## near-interfacial In_i defect in an a-HfO₂/a-In₃GaZn₂O₈ stack, 1.0 Å into the amorphous HfO2 from interface 1, bonded to 4 O at charge +3, bonded to 1 In + 3 O at charge +1
hybrid DFT (HSE06) results
remark: one site in one model; a metastable level; includes a wider rearrangement of the stack; not converged with the cell's size; this method missed its lab check
(+3/+2) charge transition level above the VBM of amorphous In₃GaZn₂O₈: 2.14 eV
(+3/+2) charge transition level below the CBM of amorphous In₃GaZn₂O₈: 0.13 eV
(+3/+2) charge transition level above the VBM of amorphous HfO₂: 2.56 eV
(+3/+2) charge transition level below the CBM of amorphous HfO₂: 2.99 eV
(+2/+1) charge transition level above the VBM of amorphous In₃GaZn₂O₈: 1.32 eV
(+2/+1) charge transition level below the CBM of amorphous In₃GaZn₂O₈: 0.94 eV